DFT results

Q: What does DFT-r2SCAN give for a (2 1 3)-oriented surface of BaRuO4 in I4_1/a?
A: The γ_surf is 0.47 J m-2.

Q: What does DFT-r2SCAN give for a (1 0 0)-oriented surface of Zn2BeO3 in Imm2?
A: The γ_surf is 1.04 J m-2.

Task: estimate the DFT-r2SCAN result for a (0 1 1)-oriented surface of PdCd6 in Cmcm.
Answer: γ_surf 0.75 J m-2

Task: estimate the DFT-r2SCAN result for a (3 1 -1)-oriented surface of Sr2Sn3O8 in C2/m.
Answer: γ_surf 0.89 J m-2

Q: What does DFT-r2SCAN give for a (1 1 0)-oriented surface of Ga8BiAs7 in F-43m?
A: The γ_surf is 0.61 J m-2.

Q: What does r2SCAN+U give for a (2 0 1)-oriented surface of LaMnInO5 in Pbam?
A: The γ_surf is 1.13 J m-2.

Q: What does DFT-r2SCAN give for a (12-30)-oriented surface of Nb3Se4 in P6_3/m?
A: The γ_surf is 0.75 J m-2.

Task: estimate the r2SCAN+rVV10 result for the (151) surface of Fe5Sn in Cmmm.
Answer: γ_surf 1.98 J m-2

Task: estimate the DFT-r2SCAN result for the (131) surface of SrCa5O6 in C2/m.
Answer: γ_surf 0.74 J m-2

Q: What does DFT-r2SCAN give for a (1 1 1)-oriented surface of Ca8N5 in F-43m?
A: The γ_surf is 0.82 J m-2.

Task: estimate the r2SCAN+rVV10 result for a (0 1 1)-oriented surface of Nb2O2(Se2O5)(SeO3)2 in Pc.
Answer: γ_surf 0.63 J m-2

Q: What does DFT-r2SCAN give for the (100) surface of Rh4Pd5 in I4/mmm?
A: The γ_surf is 2.06 J m-2.

Task: estimate the DFT-r2SCAN result for the (110) surface of V in Im-3m.
Answer: γ_surf 2.65 J m-2
In the lab, V (bcc, Im-3m) shows a mean surface energy of 2.5 J/m².

Q: What does DFT-r2SCAN give for a (1 0 3)-oriented surface of Ni4Sn in Imma?
A: The γ_surf is 1.77 J m-2.

Q: What does DFT-r2SCAN give for the (001) surface of MgGaF5 in C2221?
A: The γ_surf is 0.80 J m-2.

Q: What does r2SCAN+rVV10 give for the (0001) surface of SrMg5Bi4 in P-3m1?
A: The γ_surf is 0.41 J m-2.

Q: What does r2SCAN+rVV10 give for a (1 0 0)-oriented surface of (XeF2)(N2O4) in P-1 (remark: may be polar)?
A: The γ_surf is 0.43 J m-2.

Q: What does DFT-r2SCAN give for a (0001)-oriented surface of Zr5Sb3O in P6_3/mcm (remark: perhaps lowered by a distortion)?
A: The γ_surf is 0.97 J m-2.

Q: What does r2SCAN+rVV10 give for a (2 1 0)-oriented surface of Mg3ZnSe4 in P-43m?
A: The γ_surf is 0.85 J m-2.

Q: What does r2SCAN+rVV10 give for the (010) surface of BaSbO2Br in Cmcm (remark: may be polar)?
A: The γ_surf is 1.25 J m-2.

Task: estimate the DFT-PBEsol result for a (21-31)-oriented surface of LaMgGa in P-62m.
Answer: γ_surf 1.09 J m-2

Q: What does DFT-r2SCAN give for a (1 3 2)-oriented surface of lutetium hafnate in C2/m?
A: The γ_surf is 1.29 J m-2.

Q: What does r2SCAN+rVV10 give for a (1 1 1)-oriented surface of Be2Ge2As3P in C2 (remark: may be polar)?
A: The γ_surf is 1.27 J m-2.

Q: What does DFT-r2SCAN give for the (331) surface of Heusler Co2MnSb in Fm-3m?
A: The γ_surf is 1.83 J m-2.

Q: What does r2SCAN+rVV10 give for a (3 1 0)-oriented surface of Ca3NF3 in Pm-3m?
A: The γ_surf is 0.94 J m-2.

Task: estimate the DFT-r2SCAN result for a (1 0 0)-oriented surface of PaHfCo2 in P2_1/m (no spin).
Answer: γ_surf 1.50 J m-2

Q: What does DFT-r2SCAN give for a (0001)-oriented surface of CdTa2N3 in P6_3/mcm?
A: The γ_surf is 0.82 J m-2.

Task: estimate the r2SCAN+rVV10 result for a (10-17)-oriented surface of Mg4HgS5 in R-3m.
Answer: γ_surf 0.57 J m-2

Q: What does DFT-r2SCAN give for a (-1 1 1)-oriented surface of Zr3SnO8 in P1?
A: The γ_surf is 1.29 J m-2.

Q: What does DFT-r2SCAN give for a (20-25)-oriented surface of CsMnH3 in R-3m (remark: may be polar)?
A: The γ_surf is 0.30 J m-2.

Q: What does DFT-r2SCAN give for a (2 0 -1)-oriented surface of lanthanum dititanate in C2/m (remark: may be polar)?
A: The γ_surf is 1.14 J m-2.

Q: What does DFT-r2SCAN give for a (21-34)-oriented surface of La3YO6 in R-3?
A: The γ_surf is 0.98 J m-2.